Computed values

1. amorphous SiO<sub>2</sub> bearing 4.1 OH groups per square nanometer, C atom (in C3H7AlO; bonded to 3 H and C; one of 2 alike) of the adsorbed product of the step O-H* + O-AlMe(OiPr)* → (O)2Al(OiPr)* + CH4 (earlier: AlMe2(OiPr) monomer binds at O-H and loses Me as CH4), coverage 0.69 × 10¹⁴ cm⁻²: r2SCAN ΔSCF on r2SCAN+rVV10 geometries (remark: not checked against measurements; one small patch, and a learned potential made the glass; the surface is metastable, as it has a lower form; the product may have lower forms) carbon 1s core-electron binding energy shift (ΔCEBE) relative to C bonded to 3 H and one C in gaseous (CH3)2AlOCH(CH3)2 0.42 eV, initial-state part of the C 1s shift (relative to C bonded to 3 H and C in gaseous AlMe2(OiPr)) 0.84 eV, final-state (screening) part of the C 1s shift (relative to C bonded to 3 H and C in gaseous AlMe2(OiPr)) -0.42 eV
2. α-Al<sub>2</sub>O<sub>3</sub>, nearest-neighbor C<sub>O</sub>–C<sub>Al</sub> pair, charge -1, atom: C with 1 C at 1.32 Å and 2 O at 1.43 to 1.46 Å, part of the defect: HSE06 ΔSCF on r2SCAN geometries (remark: such values missed their lab check) C 1s binding energy minus that of carbon substituting for aluminum in charge state +1 -5.24 eV
3. distorted form of the adsorbate-free c-TaN(100) surface, C atom (in C3H9Si; bonded to 3 H and Si; one of 3 alike) of reacted SiMe3(NMe2) (split into C3H9Si (on N) and C2H6N (on Ta)), coverage 0.65 × 10¹⁴ cm⁻²: PBEsol ΔSCF on r2SCAN+rVV10 geometries (remark: not checked against measurements; the thin slab distorts; the surface is metastable, as it has a lower form; the slab is probably too thin, so it may be 0.4 eV off; other products may be lower) C 1s core-level shift vs. C bound to 3 H and Si in gas-phase DMATMS after adding the work function of the adsorbate-free surface -1.31 eV
4. bare monoclinic ZrO2(-111), C atom (in C5HF6O2; bonded to O and 2 C; one of 2 alike) of reacted hexafluoroacetylacetone (enol) (split into C5HF6O2 (on Zr) and H (on O)), coverage 0.75 per nm²: HSE06 ΔSCF on r2SCAN+rVV10 geometries (remark: not checked against measurements; other products may be lower; less sure, as electrons probably drifted into a level that the hole pulls down) relative C 1s binding energy (zero at C bonded to O and 2 C in Hhfac vapour, 1.31, 1.36 and 1.52 Å from the neighbouring heavy atoms) -1.21 eV
5. β-Si3N4(0001) with 6.0 F and 6.0 NH per nm², C atom (in C4H10AlO; bonded to 3 H and C; one of 2 alike) of reacted AlMe2(OiPr) (split into C4H10AlFO (with F from the slab, on F) and CH3 (on Si)), coverage 0.67 × 10¹⁴ cm⁻²: r2SCAN ΔSCF on r2SCAN+rVV10 geometries (remark: not checked against measurements; other products may be lower) carbon 1s core-electron binding energy shift (ΔCEBE) relative to C bonded to 3 H and one C in gaseous (CH3)2AlOCH(CH3)2 -0.84 eV, initial-state part of the C 1s shift (relative to C bonded to 3 H and C in gaseous AlMe2(OiPr)) -0.06 eV, final-state (screening) part of the C 1s shift (relative to C bonded to 3 H and C in gaseous AlMe2(OiPr)) -0.78 eV
6. NiSi(010) (clean surface, Pnma indexing, b = shortest axis), C atom (in CH3Zn; bonded to 3 H and Zn, and to Ni of the surface) of reacted ZnMe2 (split into CH3Zn (on Ni and Si) and CH3 (on Si)), coverage 0.89 × 10¹⁴ cm⁻²: PBEsol ΔSCF on r2SCAN+rVV10 geometries (remark: not checked against measurements; the thin slab distorts; the surface is metastable, as it has a lower form; other products may be lower) core-level C 1s binding-energy shift (relative to C bonded to 3 H and Zn in gaseous ZnMe2, after adding the adsorbate-free surface's work function) -1.54 eV
7. SiO<sub>2</sub> on 4H-SiC(0001) and (000-1) (model 2), C atom (bonded to 3 Si at 1.78 to 1.79 Å; 0.0 Å from the defect's centre; 0.8 Å into the 4H-SiC from the interface at the C face (000-1) of 4H-SiC) at a C dangling bond (backed by three Si) (charge -1; 0.8 Å into the 4H-SiC from the interface at the C face (000-1) of 4H-SiC) in a stack: PBEsol ΔSCF on HSE06 geometries (remark: atoms' shifts narrowly missed their lab check; one small model of the interface) C 1s core-level shift (CLS) referenced to the same atom in the defect-free cell -2.23 eV, C 1s initial-state shift referenced to the same atom without the defect -1.76 eV, final-state relaxation contribution to the C 1s BE shift vs. the same atom with no defect -0.47 eV
8. bare Mo(110), C atom (bonded to H, N and C, and to Mo of the surface; one of 2 alike) of intact adsorbed pyrrole, coverage 0.89 per nm²: PBEsol ΔSCF on r2SCAN+rVV10 geometries (remark: not checked against measurements) core-level C 1s binding-energy shift (relative to C bonded to H, N and C in gaseous pyrrole, after adding the adsorbate-free surface's work function) -1.20 eV
9. clean amorphous InGaZnO<sub>4</sub> surface, C atom (bonded to 3 H and Al, and to In of the surface) of intact adsorbed AlMe3, coverage 0.86 × 10¹⁴ cm⁻²: r2SCAN ΔSCF on r2SCAN+rVV10 geometries (remark: not checked against measurements; one small patch, and a learned potential made the glass; at best metastable, as a reacted form is lower) C 1s core-level shift (CLS) referenced to C coordinated by 3 H and Al in the free AlMe3 molecule 0.11 eV, C 1s core-level shift in the initial-state approximation, referenced to C bonded to 3 H and Al in gaseous Al(CH3)3 1.54 eV, final-state (screening) part of the C 1s shift (relative to C bonded to 3 H and Al in gaseous AlMe3) -1.43 eV
10. bare Si(100) in the p(2×2) buckled-dimer reconstruction, C atom (bonded to 2 F, and to 2 Si of the surface) of intact adsorbed CF2, coverage 0.85 × 10¹⁴ cm⁻²: HSE06 ΔSCF on r2SCAN+rVV10 geometries (remark: not checked against measurements) C 1s binding energy shift relative to C bonded to 2 F in gas-phase CF<sub>2</sub> -6.09 eV
11. 4H-SiC (space group P63mc), P on C's site next to a vacancy of C, 4H polytype, charge -1, on the C site with 4 Si at 1.88 to 1.90 Å, atom: C with 4 Si at 1.84 to 2.29 Å, 3.0 Å from the defect: HSE06 ΔSCF on r2SCAN geometries (remark: such values missed their lab check) C 1s binding energy shift with respect to the corresponding site in the pristine bulk -1.14 eV, C 1s core-level binding energy shift relative to the average over C sites in the perfect crystal -1.17 eV
12. hydroxylated monoclinic HfO2(-111), with 2.3 terminal OH and 2.3 bridging OH per nm², C atom (in C9H21HfO3; bonded to H, O and 2 C; one of 3 alike) of the adsorbed product of the step O-H* + Hf(OiPr)4 → O-Hf(OiPr)3* + iPrOH, coverage 0.76 per nm²: HSE06 ΔSCF on r2SCAN+rVV10 geometries (remark: not checked against measurements; the product may have lower forms) core-level C 1s binding-energy shift (relative to C bonded to H, O and 2 C in gaseous Hf(OiPr)4) 0.07 eV
13. bare (110) face of RuAl, C atom (in CO; bonded to O, and to Ru of the surface; one of 2 alike) of reacted dicobalt hexacarbonyl tert-butylacetylene (split into C10H9Co2O4 (on Al and Ru), 2 × CO (on Ru) and H (on Ru)), coverage 1.00 × 10¹⁴ cm⁻²: RPBE ΔSCF on r2SCAN+rVV10 geometries (remark: not checked against measurements; other products may be lower) core-level C 1s binding-energy shift (relative to C bonded to O and Co in gaseous CCTBA, after adding the adsorbate-free surface's work function) -2.66 eV
14. bare (110) face of NiAl, C atom (in C5CrO5; bonded to O and Cr; one of 4 alike) of reacted Cr(CO)6 (split into C5CrO5 (on Al and Ni) and CO (on Ni)), coverage 1.08 × 10¹⁴ cm⁻²: r2SCAN ΔSCF on r2SCAN+rVV10 geometries (remark: not checked against measurements; other products may be lower) XPS chemical shift of C 1s vs. C bonded to O and Cr in the free Cr(CO)<sub>6</sub> molecule, corrected by adding the adsorbate-free surface's work function -3.02 eV, initial-state part of the C 1s shift (relative to C bonded to O and Cr in gaseous Cr(CO)6, after adding the adsorbate-free surface's work function) -0.53 eV, final-state (screening) part of the C 1s shift (relative to C bonded to O and Cr in gaseous Cr(CO)6, after adding the adsorbate-free surface's work function) -2.49 eV
15. uncovered (111) face of aluminum, C atom (bonded to H and 2 C; one of 3 alike) of intact adsorbed pyridine, coverage 0.91 × 10¹⁴ cm⁻²: PBEsol ΔSCF on r2SCAN+rVV10 geometries (remark: not checked against measurements; a charge-transfer final state, so the main line may lie higher) core-level C 1s binding-energy shift (relative to C bonded to H and 2 C in gaseous pyridine, 1.39 and 1.39 Å from its heavy neighbours, after adding the adsorbate-free surface's work function) -1.63 eV
16. C (space group Fd-3m), N on C's site next to interstitial H, charge 0, atom: C with 1 N at 1.45 Å and 3 C at 1.51 to 1.56 Å, 1.5 Å from the defect: HSE06 ΔSCF on r2SCAN geometries (remark: such values missed their lab check) ΔE<sub>B</sub>(C 1s) relative to the perfect crystal 0.97 eV
17. bare CoSi2(111), ending in a Si-Co-Si trilayer, C atom (in C8H21N2Si; bonded to 3 H and C; one of 6 alike) of reacted SiH2(NHtBu)2 (split into C8H21N2Si (on Co and Si) and H (on Co and Si)), coverage 0.91 per nm²: r2SCAN ΔSCF on r2SCAN+rVV10 geometries (remark: not checked against measurements; other products may be lower) core-level C 1s binding-energy shift (relative to C bonded to 3 H and C in gaseous SiH2(NHtBu)2, after adding the adsorbate-free surface's work function) -0.19 eV, initial-state part of the C 1s shift (relative to C bonded to 3 H and C in gaseous SiH2(NHtBu)2, after adding the adsorbate-free surface's work function) 1.38 eV, final-state (screening) part of the C 1s shift (relative to C bonded to 3 H and C in gaseous SiH2(NHtBu)2, after adding the adsorbate-free surface's work function) -1.57 eV
18. hydroxylated wurtzite ZnO(0001), with 5.6 bridging OH per nm², C atom (in C4H10Ga; bonded to 3 H and C; one of 2 alike) of the adsorbed product of the step O-H* + GaEt3 → O-GaEt2* + C2H6, coverage 0.92 per nm²: PBEsol ΔSCF on r2SCAN+rVV10 geometries (remark: not checked against measurements; the slab has an unscreened polarization field; the product may have lower forms) carbon 1s core-electron binding energy shift (ΔCEBE) relative to the C site bonded to 3 H and one C in gaseous Ga(C2H5)3 -2.35 eV
19. uncovered (0001) face of ruthenium, C atom (in C3H9Si; bonded to 3 H and Si) of reacted SiHMe3 (split into C3H9Si (on Ru) and H (on Ru)), coverage 0.99 × 10¹⁴ cm⁻²: RPBE ΔSCF on r2SCAN+rVV10 geometries (remark: not checked against measurements; other products may be lower) core-level C 1s binding-energy shift (relative to C bonded to 3 H and Si in gaseous SiHMe3, after adding the adsorbate-free surface's work function) -1.40 eV
20. bare TiSi<sub>2</sub> (001) substrate (C54 phase), C atom (in C3H9Pt; bonded to 3 H and Pt, and to Ti of the surface; one of 2 alike) of reacted Pt(MeCp)Me3 (split into C3H9Pt (on Si and Ti) and C6H7 (on Ti)), coverage 0.64 × 10¹⁴ cm⁻²: RPBE ΔSCF on r2SCAN+rVV10 geometries (remark: not checked against measurements; the thin slab distorts; the surface is metastable, as it has a lower form; other products may be lower) C 1s binding energy plus the adsorbate-free surface's work function, minus the 1s binding energy of C bonded to 3 H and Pt in gas-phase Pt(MeCp)Me3 -1.22 eV
21. hydroxylated anatase TiO2(001), with 4.7 terminal OH per nm², C atom (bonded to 2 H, C and S) of intact adsorbed EtSH, coverage 0.78 per nm²: PBEsol ΔSCF on r2SCAN+rVV10 geometries (remark: not checked against measurements; the real surface's full reconstruction is left out) core-level C 1s binding-energy shift (relative to C bonded to 2 H, C and S in gaseous EtSH) -0.73 eV
22. BN (space group F-43m), C on B's site, charge +1, atom: C with 4 N at 1.51 Å, part of the defect: HSE06 ΔSCF on r2SCAN geometries (remark: such values missed their lab check) C 1s binding energy minus that of carbon substituting for nitrogen in charge state -1 9.86 eV
23. clean h-La<sub>2</sub>O<sub>3</sub>(0001) surface, C atom (in C2H6N; bonded to 3 H and N, and to La of the surface; C-N 1.45 Å, C-surface La 3.11 Å) of the adsorbed product of the step Hf(NMe2)4 → Hf(NMe2)3* + NMe2*, coverage 0.83 × 10¹⁴ cm⁻²: HSE06 ΔSCF on r2SCAN+rVV10 geometries (remark: not checked against measurements; the product may have lower forms; a little less sure, as it converged slowly) C 1s core-level shift with respect to C bound to 3 H and N in gas-phase Hf(NMe2)4 -0.63 eV
24. (2×2)-O_fcc/Ir(111) at θ_O = 0.25, C atom (bonded to 3 H and N; one of 8 alike) of intact adsorbed Hf(NMe2)4, coverage 0.98 × 10¹⁴ cm⁻²: PBEsol ΔSCF on r2SCAN+rVV10 geometries (remark: not checked against measurements) BE(C 1s) + Φ(adsorbate-free surface) − BE(C 1s, C bonded to 3 H and N in Hf(NMe2)4 gas) -0.81 eV